Formula	Symmetry	Theory	Result	expt.
Cd3Te2S	Imm2	DFT-r2SCAN	density 5.46 g/cm³; formation energy ΔEcp relative to the most competing phases 22 meV atom⁻¹; cohesive energy per atom 2.41 eV per atom	-
Hf2ZnSb3	P-4m2	DFT-r2SCAN	density 9.86 g/cm³; formation energy ΔEcp relative to the most competing phases 0 meV atom⁻¹; cohesive energy per atom 4.09 eV per atom; DOS at EF 0.45 per eV per atom	-
orthorhombic Ag2CdIn	#25	DFT-r2SCAN	density 9.48 g/cm³; formation energy ΔEcp relative to the most competing phases 18 meV atom⁻¹; cohesive energy per atom 2.35 eV per atom; DOS at EF 0.25 per eV per atom	-
tetragonal Mn2Al	#139	r²SCAN+rVV10	density 5.68 g/cm³; formation energy ΔEcp relative to the most competing phases 38 meV atom⁻¹; cohesive energy per atom 3.76 eV per atom; DOS at EF 0.75 per eV per atom	-
orthorhombic Pd3Ag4	#71	DFT-r2SCAN	density 11.01 g/cm³; formation energy ΔEcp relative to the most competing phases 5 meV atom⁻¹; cohesive energy per atom 3.46 eV per atom; DOS at EF 0.36 per eV per atom	-
tetragonal BaTi2Nb2O6	#123	DFT-r2SCAN	density 6.19 g/cm³; formation energy ΔEcp relative to the most competing phases 18 meV atom⁻¹; cohesive energy per atom 6.63 eV per atom; DOS at EF 0.16 per eV per atom	-
gamma''-FeN	-	DFT-PBEsol	density 6.38 g/cm³; formation energy ΔEcp relative to the most competing phases -158 meV atom⁻¹; DOS at EF 0.62 per eV per atom	-
orthorhombic Th4CdGa3	#44	DFT-r2SCAN	density 9.74 g/cm³; formation energy ΔEcp relative to the most competing phases 50 meV atom⁻¹; cohesive energy per atom 4.61 eV per atom; DOS at EF 0.57 per eV per atom	-
orthorhombic Hg2CdSe3	#44	r²SCAN+rVV10	density 7.21 g/cm³; formation energy ΔEcp relative to the most competing phases 20 meV atom⁻¹; cohesive energy per atom 2.21 eV per atom	-
tetragonal LaNi2GeSb	#129	r²SCAN+rVV10	density 8.16 g/cm³; formation energy ΔEcp relative to the most competing phases -3 meV atom⁻¹; cohesive energy per atom 4.96 eV per atom; DOS at EF 0.44 per eV per atom	-
monoclinic Ga3SiCN3	#6	DFT-r2SCAN	density 5.48 g/cm³; formation energy ΔEcp relative to the most competing phases 52 meV atom⁻¹; cohesive energy per atom 4.99 eV per atom	-
orthorhombic Y2GaS	#63	DFT-HSE06	density 5.18 g/cm³; formation energy ΔEcp relative to the most competing phases 0 meV atom⁻¹	-
hexagonal Ba2PdCu	#194	vdW-DF3-opt2	density 5.21 g/cm³; formation energy ΔEcp relative to the most competing phases 16 meV atom⁻¹; DOS at EF 1.05 per eV per atom	-
hexagonal Cs3VF8	#186	r²SCAN+U	density 4.01 g/cm³; formation energy ΔEcp relative to the most competing phases 28 meV atom⁻¹	-
C15 HfV2	-	DFT-PBEsol	density 9.91 g/cm³; formation energy ΔEcp relative to the most competing phases 35 meV atom⁻¹; DOS at EF 2.18 per eV per atom	density = 9.3 g/cm³ (Laves C15)
rhombohedral Zr2CN	#166	DFT-r2SCAN	density 6.88 g/cm³; formation energy ΔEcp relative to the most competing phases 8 meV atom⁻¹; cohesive energy per atom 7.47 eV per atom; DOS at EF 0.25 per eV per atom	-